Simulation summary

1. InGaZnO4 quenched into the amorphous state at 270 K ps⁻¹, O atom (of a hydroxyl; neighbours Ga at 1.93 Å (which has 4 O), Ga at 2.05 Å (5 O), In at 2.57 Å (5 O); H at 0.982 Å; 0.98 Å from the defect) at interstitial H (charge +1; as a hydroxyl; nearest metals Ga at 2.3 Å, Ga at 2.5 Å, In at 3.2 Å, Ga at 3.4 Å and In at 3.5 Å), 1 eV line broadening, absolute energy scale set by the measured peak of ZnO: r2SCAN with half a core hole (remark: such values missed their lab check; a learned potential made the glass; includes a lasting rearrangement of the glass) O K-edge absorption onset at a cross section of 0.25 Mb 534.26 eV, O K-edge absorption centroid position in the 528–548 eV window 539.96 eV, photon energy at the only peak of the oxygen K-edge X-ray absorption spectrum 538.3 eV
2. amorphous In-Ga-Zn-O (In:Ga:Zn = 1:2:1), O atom (of a hydroxyl; neighbours Zn at 1.94 Å (which has 4 O), Ga at 1.96 Å (5 O), Zn at 2.23 Å (5 O); H at 0.978 Å; 0.98 Å from the defect) at interstitial H (charge +1; as a hydroxyl; nearest metals Ga at 2.3 Å, Zn at 2.4 Å, Ga at 2.5 Å, Zn at 2.7 Å and Ga at 2.9 Å), 1 eV line broadening, absolute energy scale set by the measured peak of ZnO: r2SCAN with half a core hole (remark: such values missed their lab check; a learned potential made the glass) O K-edge absorption onset at a cross section of 0.25 Mb 534.55 eV, O K-edge absorption centroid position in the 528–548 eV window 540.34 eV, O K-edge XAS peak position (1st of 2 peaks) 538.3 eV, photon energy of O K-edge absorption peak 2 of 2 544.0 eV
3. amorphous In-Ga-Zn-O (In:Ga:Zn = 1:1:2), O atom (neighbours Ga at 1.89 Å (which has 4 O), Zn at 1.97 Å (5 O), Zn at 2.06 Å (4 O), In at 2.63 Å (6 O); 2.02 Å from the defect) at an O vacancy (charge +2; the missing O was bonded to 2 In and 2 Zn; nearest metals Zn at 2.0 Å, In at 2.4 Å, In at 2.4 Å, Zn at 3.0 Å and Ga at 3.4 Å), 1 eV line broadening, absolute energy scale set by the measured peak of ZnO: LAK with a full core hole on r2SCAN geometries (remark: such values missed their lab check; a learned potential made the glass; includes a lasting rearrangement of the glass) O K-edge absorption onset at a cross section of 0.25 Mb 531.59 eV, O K-edge absorption centroid position in the 528–548 eV window 538.27 eV, O K-edge XAS peak position (1st of 3 peaks) 532.6 eV, photon energy of O K-edge absorption peak 2 of 3 535.4 eV, energy of the 3rd of 3 peaks in the O K-edge XAS spectrum 541.9 eV
4. amorphous In-Ga-Zn-O (In:Ga:Zn = 2:1:2), O atom (neighbours Ga at 1.95 Å (which has 4 O), Zn at 2.09 Å (4 O), In at 2.13 Å (5 O), In at 2.28 Å (6 O); 2.47 Å from the defect) at an O vacancy (charge +2; the missing O was bonded to 3 In; nearest metals In at 2.2 Å, In at 2.9 Å, In at 3.0 Å, Zn at 3.1 Å and Ga at 3.6 Å), 1 eV line broadening, absolute energy scale set by the measured peak of ZnO: r2SCAN with a full core hole (remark: such values missed their lab check; a learned potential made the glass) O K-edge absorption onset at a cross section of 0.25 Mb 532.07 eV, O K-edge absorption centroid position in the 528–548 eV window 538.22 eV, O K-edge XAS peak position (1st of 2 peaks) 534.7 eV, photon energy of O K-edge absorption peak 2 of 2 537.8 eV
5. amorphous In-Ga mixed oxide with a molar In-to-Ga ratio of 1:1, O atom (of a hydroxyl; neighbours In at 2.13 Å (which has 6 O), In at 2.13 Å (5 O); H at 0.982 Å; 0.98 Å from the defect) at interstitial H (charge +1; as a hydroxyl; nearest metals Ga at 2.4 Å, In at 2.7 Å, In at 2.8 Å, Ga at 3.1 Å and Ga at 3.3 Å), 1 eV line broadening, absolute energy scale set by the measured peak of ZnO: r2SCAN with a full core hole (remark: such values missed their lab check; a learned potential made the glass) O K-edge absorption onset at a cross section of 0.25 Mb 533.22 eV, O K-edge absorption centroid position in the 528–548 eV window 539.31 eV, O K-edge XAS peak position (1st of 2 peaks) 537.5 eV, photon energy of O K-edge absorption peak 2 of 2 539.4 eV
6. amorphous In-Ga-Zn oxide (In:Ga:Zn = 1:3:2), O atom (neighbours Ga at 1.82 Å (which has 4 O), Zn at 1.97 Å (4 O), In at 2.09 Å (5 O)), defect-free, quenched sample 2, 1 eV broadening, energy scale calibrated to ZnO's measured peak: r2SCAN with half a core hole (remark: such values missed their lab check; a learned potential made the glass) O K-edge absorption onset at a cross section of 0.25 Mb 531.99 eV, O K-edge absorption centroid position in the 528–548 eV window 539.04 eV, O K-edge XAS peak position (1st of 3 peaks) 536.2 eV, photon energy of O K-edge absorption peak 2 of 3 538.8 eV, energy of the 3rd of 3 peaks in the O K-edge XAS spectrum 545.5 eV
7. amorphous In-Ga-Zn-O (In:Ga:Zn = 5:1:6), O atom (of a hydroxyl; neighbours Zn at 2.03 Å (which has 4 O), In at 2.25 Å (6 O), In at 2.33 Å (6 O); H at 0.971 Å; 0.97 Å from the defect) at interstitial H (charge +1; as a hydroxyl; nearest metals Zn at 2.4 Å, Zn at 2.6 Å, In at 2.7 Å, In at 2.9 Å and Zn at 3.0 Å), 1 eV line broadening, absolute energy scale set by the measured peak of ZnO: r2SCAN with half a core hole (remark: such values missed their lab check; a learned potential made the glass) O K-edge absorption onset at a cross section of 0.25 Mb 533.79 eV, O K-edge absorption centroid position in the 528–548 eV window 539.77 eV, O K-edge XAS peak position (1st of 2 peaks) 536.0 eV, photon energy of O K-edge absorption peak 2 of 2 539.3 eV
8. amorphous In-Ga-Zn oxide (In:Ga:Zn = 4:1:1), O atom (neighbours Ga at 1.81 Å (which has 4 O), Ga at 1.87 Å (4 O), Zn at 1.95 Å (4 O)), defect-free, quenched sample 2, 1 eV broadening, energy scale calibrated to ZnO's measured peak: r2SCAN with half a core hole (remark: such values missed their lab check; a learned potential made the glass) O K-edge absorption onset at a cross section of 0.25 Mb 533.05 eV, O K-edge absorption centroid position in the 528–548 eV window 539.19 eV, photon energy at the only peak of the oxygen K-edge X-ray absorption spectrum 536.7 eV
9. amorphous In-Ga-Zn-O (In:Ga:Zn = 4:2:3), O atom (neighbours Ga at 1.81 Å (which has 4 O), Ga at 1.85 Å (4 O), Zn at 2.13 Å (4 O), In at 2.35 Å (6 O); 3.1 Å from the defect) at an O vacancy (charge +2; the missing O was bonded to 1 In, 1 Ga and 2 Zn; nearest metals Zn at 2.3 Å, Zn at 2.3 Å, Ga at 2.9 Å, Ga at 3.2 Å and In at 3.7 Å), 1 eV line broadening, absolute energy scale set by the measured peak of ZnO: LAK with a full core hole on r2SCAN geometries (remark: such values missed their lab check; a learned potential made the glass; includes a lasting rearrangement of the glass) O K-edge absorption onset at a cross section of 0.25 Mb 532.82 eV, O K-edge absorption centroid position in the 528–548 eV window 538.75 eV, O K-edge XAS peak position (1st of 2 peaks) 534.9 eV, photon energy of O K-edge absorption peak 2 of 2 541.5 eV